compound & space group & case & functional & remark & result \\
\hline
ordered In$_{0.75}$Al$_{0.25}$As & P$\bar{4}$3m & substitutional palladium on the indium site, chemically ordered alloy & r2SCAN+rVV10 with HSE06 band edges + a polaron self-interaction correction & spin-orbit coupling matters here, and is left out; less sure for a partly filled d or f shell; may be too deep; a charge may not be stable & (-/0) defect level above the top of the valence band 0.64 eV; (-/0) defect level below the bottom of the conduction band 0.40 eV \\
parallel-stacked bilayer H-WTe$_2$ sliding from AbA BcB to AbA CaC & - & stacking order: bottom → top, anions: uppercase & r2SCAN+rVV10 & this method missed its lab check & shear soliton width (Frenkel-Kontorova model) 4.01 nm \\
ZrO$_2$:Sc (Pca2₁, 12.5% cation-site substitution, 3.12% of O sites vacant for charge balance) & - & biaxially strained (+2%) (001) film, single Zr$_{28}$Sc$_4$O$_{62}$ SQS, coherent polarization reversal, O-crossing path through Pbcm (cation planes traversed) & r2SCAN+rVV10 & the polar phase is strongly distorted & mean distance moved by the anions relative to the cations 0.822 Å; path-averaged effective charge of an anion -2.05 e \\
Mg_4 cluster on Ru(0001) with a 1/4 ML (2×2) O overlayer in hcp hollow sites & - & lowest-energy structure lying parallel to the surface & r2SCAN+rVV10 & the slab's magnetism may be an artefact & d$_{min}$(Mg-Mg) in the cluster 2.94 Å; d$_{min}$(O_surf) 1.95 Å; overall charge state of the cluster from Bader charge analysis 5.14 e; cluster-projected net spin moment, Hirshfeld scheme 0.0 μ_B; adhesion energy relative to the free cluster frozen in its supported geometry (positive = bound) 9.74 eV \\
the aqueous cleavage of the Ge-O bond of GeH3-OH by acid hydrolysis with H3O⁺ & - & 3 further explicit waters, etchant at 1 mol/L, associative path & PBE0-D3(BJ)/SMD//B3LYP-D4 & this method missed its lab check & Gibbs free energy barrier at 25 °C (largest rise from the reactants or any preceding minimum) 32.1 kJ mol⁻¹; log10 of the Eyring rate constant per bond (s⁻¹) at 25 °C and 1 M etchant 7.2 \\
monoclinic ZrO$_2$ & - & substitutional arsenic on the oxygen site, Wyckoff 4e, neighbour shell 3 × Zr + 1 × O, d$_{avg}$ = 2.21 Å & HSE06 hybrid DFT & an unsure finite-size correction; the host's gap may be too narrow; not checked against measurements & (5+/7+) defect level above the top of the valence band 1.20 eV; (5+/7+) defect level below the bottom of the conduction band 4.08 eV \\
amorphous GaZnO_x (Ga/Zn = 1/2) & - & O atom (bonded to 3 Zn; 3.43 Å from the defect) at an O vacancy (charge 0; the missing O was bonded to 1 Ga and 3 Zn; nearest metals Zn at 1.5 Å, Ga at 1.7 Å, Zn at 2.2 Å, Zn at 2.2 Å and Zn at 3.3 Å) & HSE06 on r2SCAN geometries & such values missed their lab check; a learned potential made the glass & C_Q(¹⁷O) 5.40 MHz \\
dissociative electron attachment to gas-phase VCl$_3$(NiPr$_2$) forming NiPr$_2$⁻ and VCl$_3$ & - & - & r2SCAN-D4//ωB97X-D3(BJ) & not checked against measurements & thermodynamic threshold (T = 0 K) 2.33 eV \\
(110)-oriented BaTiO$_3$/BaSnO$_3$ perovskite superlattice & - & 3 and 1 cation planes in turn, stress-free, space group Pmm2, pseudocubic axes a ≤ b & DFT-LDA & not checked against measurements & length of lattice vector a 3.962 Å; cell parameter along the b axis 3.962 Å; unit-cell dimension c 4.030 Å; volume per f.u. 63.27 Å^3; average cation–anion–cation bond angle between linked octahedra 175.8 degrees \\
SiO$_2$ (amorphous, surface OSiMe3: 2.1 nm⁻², surface OH: 2.1 nm⁻²) & - & band of the symmetric Si-O stretch of OH bonded to Si (mixed with the bend of OH bonded to Si; one mode per cell), simulation cell of 1.5 nm² & DFT (PBEsol) & such values missed their lab check in r2SCAN+rVV10; one small patch, and a learned potential made the glass & harmonic frequency ω 934 cm^-1 \\
bare hexagonal La2O3(0001) & - & Si atom (in SiH3; bonded to 3 H, and to O of the surface) of reacted Si2H6 (split into SiH3 (on O) and SiH3 (on La)), coverage 0.83 per nm² & r2SCAN ΔSCF on r2SCAN+rVV10 geometries & not checked against measurements; other products may be lower & ΔBE_initial-state(Si 2p3/2) vs. Si bonded to 3 H and Si in Si$_2$H$_6$(g) 0.21 eV \\
HfZrO4 & Pc & C on O's site next to La on Hf's site, an ordered alloy, in its lowest form at each charge & r2SCAN meta-GGA & not checked against measurements & (-/+) defect level above the top of the valence band 2.36 eV; pressure derivative of the (+1/-1) level position above the valence-band maximum 1 meV/GPa; pressure derivative of the (+1/-1) level depth below the conduction-band minimum 12 meV/GPa \\
zinc-blende InP & F-43m & Cr on In's site, net spin 2 μB at charge +1 and 3 μB at charge 0 & DD-r2SCAN & may be a broken-symmetry spin state; from an extrapolated curve; such barriers missed their lab check, and real ones can be far lower & classical barrier to electron trapping by the defect in charge state +1, from configuration-coordinate curves 0.96 eV \\
rutile GeO$_2$ & P4$_2$/mnm & substitutional manganese on the germanium site, charge 0, spin 3/2, about D2h symmetry, nucleus: Ge with 6 O at 1.87 to 1.91 Å, 2.87 Å from the atom with the most spin, mean of 2 alike & HSE06 hybrid DFT & - & nuclear quadrupole coupling constant C$_Q$ of ⁷³Ge 17.5 MHz; asymmetry parameter η 0.84; atomic spin population (Voronoi partitioning) 0.006 electrons; local s-channel spin population (PAW-sphere projection) 0.005 electrons; PAW-sphere p spin population of the atom 0.004 electrons \\
V2AlC & P63/mmc & B trapped at a vacancy of Al, B next to 6 V and 6 Al & r2SCAN meta-GGA & not checked against measurements & interstitial B–vacancy binding energy without zero-point correction (positive = attractive) 2.61 eV; ZPE-corrected binding energy of interstitial boron to the vacancy (positive for attraction) 2.68 eV \\
cubic Y$_2$O$_3$ & Ia$\bar{3}$ & complex of substitutional aluminum on the yttrium site and substitutional germanium on the yttrium site, charge -1, on the Y site with 6 O at 2.25 to 2.33 Å and the Y site with 6 O at 2.28 Å, atom: Al with 4 O at 1.80 to 1.89 Å, part of the defect & PBEsol ΔSCF on r2SCAN geometries & such values missed their lab check, which had only other elements & ΔE$_B$(Al 2p) relative to Al_Y (q = 0) -0.59 eV \\
bixbyite In$_2$O$_3$ & Ia$\bar{3}$ & complex of substitutional carbon on the oxygen site and substitutional gallium on the indium site, charge +3, spin 1/2, on the In site with 6 O at a mean 2.19 Å, about C1 symmetry, nucleus: In with 5 O at 2.08 to 2.19 Å, 4.11 Å from the atom with the most spin & r2SCAN on HSE06 geometries & probably depends on the cell's size; the isotropic part lacks core polarization & isotropic part of the ¹¹⁵In hyperfine interaction 555 MHz; ¹¹⁵In anisotropic HF coupling A$_{aniso}$ (A∥ = A$_{iso}$ + 2A_aniso) 7.96 MHz \\
4H-SiC & P63mc & vanadium (V, which isn't a vacancy) on Si's site next to interstitial H, 4H polytype, charge -2, spin 1, on the quasi-cubic site of Si, about Cs symmetry, nucleus: V with 1 H at 1.70 Å and 4 C at 2.05 to 2.10 Å, part of the defect and with the most spin & PBEsol on HSE06 geometries & not checked against measurements & vanadium-51 quadrupolar coupling C$_Q$ 8.12 MHz \\
monoclinic Ga$_2$O$_3$ & - & complex of substitutional beryllium on the gallium site and substitutional indium on the gallium site, charge 0, spin 1/2, on the Ga site with 4 O at a mean 1.84 Å and the Ga site with 6 O at a mean 2.00 Å, about C1 symmetry, nucleus: Ga with 4 O at 1.83 to 1.87 Å, 3.15 Å from the atom with the most spin & HSE06 hybrid DFT & - & ⁶⁹Ga nuclear quadrupole coupling eQV_zz/h 21.4 MHz; asymmetry parameter η 0.35; atomic spin population (Voronoi partitioning) -0.001 electrons; PAW-sphere p spin population of the atom -0.001 electrons \\
H$_3$PO$_4$-facilitated splitting of the Si–N linkage of Si(NH$_2$)$_3$-NHSiH$_3$ (a molecular model of silicon nitride) by water in aqueous media & - & 3 added explicit waters, c(etchant) = 1 mol/L, associative path instead of the lowest path located & ωB97M-V/C-PCM//B3LYP-D4 & this method missed its lab check; ωB97M-V's Si-N barriers are far below those from measured etch rates & Gibbs free energy barrier at 25 °C (largest rise from the reactants or any preceding minimum) 42.9 kJ mol⁻¹ \\
zinc-blende GaAs & F-43m & Mo migration by the interstitial mechanism, path: the lowest for long-range travel, charge 0 & DFT (PBEsol) & a change of spin could lower the barrier; the same calculation in r2SCAN missed its lab check & lowest principal value of the elastic dipole difference, saddle point minus orientation-averaged ground state (positive = expansive) 5.3 eV; intermediate principal value of the saddle-point elastic dipole tensor relative to the orientation-averaged ground state (positive = expansive) 8.5 eV; largest principal value of the saddle-point elastic dipole tensor relative to the orientationally averaged ground-state dipole tensor (positive for lattice expansion) 10.7 eV \\
amorphous In-Zn oxide (In:Zn = 2:1) & - & Zn atom (bonded to 4 O; 2.67 Å from the defect) at an O vacancy holding one H (charge +1; as H on metal; the missing O was bonded to 3 In and 1 Zn; nearest metals In at 2.1 Å, In at 2.2 Å, In at 2.5 Å, Zn at 2.7 Å and In at 3.6 Å) & HSE06 on r2SCAN geometries & such values missed their lab check; a learned potential made the glass; includes a lasting rearrangement of the glass & ⁶⁷Zn NQCC (C_Q) 35.1 MHz \\
β-phase Si$_3$N$_4$ (0001) surface with areal densities of 6.0 NH$_2$/nm² and 6.0 NH/nm² & - & band of the Si-N stretch of NH2 bonded to Hf and Si (3 modes per cell) at the reacting site after the step N-H* + HfI4 → N-HfI3* + HI, simulation cell of 1.5 nm² & rev-vdW-DF2 & such values missed their lab check in r2SCAN+rVV10; the product may have lower forms & intensity-weighted average harmonic wavenumber 788 cm^-1 \\
elementary step CHC(C)CH(O)CC* + * → CHC(C)CHO* + C2* on Ir(100) & - & - & harmonic transition-state theory on optB88-vdW//rev-vdW-DF2 & the same calculation in rev-vdW-DF2 missed its lab check on barriers & lg(k$_{fwd}$/s⁻¹) at 200 °C 10.0; lg(k$_{fwd}$/s⁻¹) at 300 °C 10.6; lg(k$_{fwd}$/s⁻¹) at 400 °C 11.0; log₁₀(k_−1/s⁻¹), reverse step, per site with θ = 1 for each reacting adsorbate, T = 300 °C 5.3 \\